LAK on r2SCAN geometries run on amorphous 2:3:1 indium-gallium-zinc oxide, O atom (bonded to 1 In and 2 Ga at 1.84 to 2.15 Å) (the higher in coupling of 2 such), no defects, quench #7 (remark: such values missed their lab check; a learned potential made the glass) finished: electric quadrupole coupling constant C_Q of the O-17 nucleus = 4.38 MHz
LAK on r2SCAN geometries run on amorphous ternary oxide containing indium and gallium in a mole ratio of 2 to 1, O atom (bonded to 3 In; 2.64 Å from the defect) at an O vacancy (charge +2; the missing O was bonded to 2 In and 1 Ga; nearest metals Ga at 2.0 Å, In at 2.0 Å, In at 2.5 Å, In at 3.4 Å and In at 3.4 Å) (remark: such values missed their lab check; a learned potential made the glass) finished: electric quadrupole coupling constant C_Q of the O-17 nucleus = 4.12 MHz
LAK on r2SCAN geometries run on amorphous Ga-Zn oxide (Ga:Zn = 2:1), O atom (bonded to 2 Ga and 1 Zn; 3.87 Å from the defect) at interstitial H (charge +1; as a hydroxyl; nearest metals Zn at 2.4 Å, Ga at 2.4 Å, Ga at 2.5 Å, Zn at 2.6 Å and Ga at 2.7 Å) (remark: such values missed their lab check; a learned potential made the glass) finished: electric quadrupole coupling constant C_Q of the O-17 nucleus = 4.36 MHz
HSE06 on r2SCAN geometries run on amorphous ternary oxide containing gallium and zinc in a mole ratio of 1 to 1, O atom (bonded to 1 Ga and 2 Zn; 3.34 Å from the defect) at interstitial H (charge -1; as H on metal; nearest metals Ga at 1.5 Å, Zn at 2.8 Å, Zn at 2.9 Å, Ga at 3.1 Å and Ga at 3.2 Å) (remark: such values missed their lab check; a learned potential made the glass; usually not the lowest form at this charge; the sign means little, as η is near 1) finished: electric quadrupole coupling constant C_Q of the O-17 nucleus = 4.06 MHz
r2SCAN with semicore states run on amorphous In-Ga oxide (In:Ga = 1:5), O atom (bonded to 2 Ga at 1.79 to 1.80 Å), defect-free, quenched sample 3 (remark: such values missed their lab check; a learned potential made the glass) finished: electric quadrupole coupling constant C_Q of the O-17 nucleus = -6.98 MHz
r²SCAN run on amorphous 3:2:1 indium-gallium-zinc oxide, O atom (bonded to 2 In and 2 Ga; 2.38 Å from the defect) at interstitial H (charge -1; as a hydroxyl; nearest metals In at 2.6 Å, In at 2.6 Å, Ga at 2.7 Å, In at 2.7 Å and Ga at 3.0 Å) (remark: such values missed their lab check; a learned potential made the glass; it may ionize in a larger cell; metals trap two of the electrons, and in HSE06 such forms are almost never as stable as charge +1) finished: electric quadrupole coupling constant C_Q of the O-17 nucleus = 2.71 MHz, η (EFG) = 0.26
HSE06 on r2SCAN geometries run on amorphous ternary oxide containing indium and gallium in a mole ratio of 1 to 2, O atom (bonded to 3 Ga; to 1 In and 3 Ga without the defect; 2.49 Å from the defect) at an O vacancy (charge +2; the missing O was bonded to 3 Ga; nearest metals Ga at 2.2 Å, Ga at 2.6 Å, Ga at 2.6 Å, Ga at 3.1 Å and Ga at 3.2 Å) (remark: such values missed their lab check; a learned potential made the glass; includes a lasting rearrangement of the glass) finished: electric quadrupole coupling constant C_Q of the O-17 nucleus = 4.63 MHz
r²SCAN run on amorphous ternary oxide containing gallium and zinc in a mole ratio of 5 to 1, O atom (bonded to 3 Ga; 3.68 Å from the defect) at interstitial H (charge -1; as a hydroxyl; nearest metals Zn at 2.5 Å, Ga at 2.5 Å, Ga at 2.5 Å, Ga at 2.6 Å and Ga at 2.8 Å) (remark: such values missed their lab check; a learned potential made the glass; metals trap two of the electrons; includes a lasting rearrangement of the glass) finished: electric quadrupole coupling constant C_Q of the O-17 nucleus = 5.68 MHz, η (EFG) = 0.48
r²SCAN run on a-In₂O₃, O atom (bonded to 3 In; 3.59 Å from the defect) at interstitial H (charge -1; as H on metal; nearest metals In at 1.7 Å, In at 3.1 Å, In at 3.1 Å, In at 3.2 Å and In at 3.5 Å) (remark: such values missed their lab check; a learned potential made the glass; usually not the lowest form at this charge; includes a lasting rearrangement of the glass) finished: electric quadrupole coupling constant C_Q of the O-17 nucleus = 5.70 MHz, η (EFG) = 0.07
LAK on r2SCAN geometries run on amorphous ternary oxide containing indium and zinc in a mole ratio of 2 to 1, O atom (bonded to 3 In and 1 Zn; 3.68 Å from the defect) at interstitial H (charge -1; as a hydroxyl; nearest metals Zn at 2.5 Å, Zn at 2.6 Å, Zn at 2.6 Å, In at 2.7 Å and In at 2.8 Å) (remark: such values missed their lab check; a learned potential made the glass; it may ionize in a larger cell; metals trap two of the electrons, and in HSE06 such forms are almost never as stable as charge +1) finished: electric quadrupole coupling constant C_Q of the O-17 nucleus = -1.87 MHz
HSE06 on r2SCAN geometries run on amorphous 1:4:1 indium-gallium-zinc oxide, O atom (bonded to 2 Ga and 1 Zn; 3.16 Å from the defect) at interstitial H (charge -1; as H on metal; nearest metals Zn at 1.6 Å, Ga at 1.8 Å, Ga at 2.4 Å, Ga at 2.8 Å and Ga at 2.9 Å) (remark: such values missed their lab check; a learned potential made the glass; usually not the lowest form at this charge; includes a lasting rearrangement of the glass) finished: electric quadrupole coupling constant C_Q of the O-17 nucleus = 4.72 MHz
r²SCAN run on amorphous In-Ga oxide (In:Ga = 1:1), O atom (bonded to 2 In and 1 Ga; 3.67 Å from the defect) at interstitial H (charge -1; as a hydroxyl; nearest metals Ga at 2.6 Å, In at 2.7 Å, In at 2.9 Å, In at 2.9 Å and Ga at 2.9 Å) (remark: such values missed their lab check; a learned potential made the glass; metals trap two of the electrons, and in HSE06 such forms are almost never as stable as charge +1) finished: electric quadrupole coupling constant C_Q of the O-17 nucleus = 5.31 MHz, η (EFG) = 0.55